Compound	Space group	Theory	Reflectance (450 nm) [%]	Reflectance (550 nm) [%]	Reflectance (633 nm) [%]	Reflectance (650 nm) [%]
monoclinic Th3B2C3	P2/m	DFT (r2SCAN)	34	38	43	44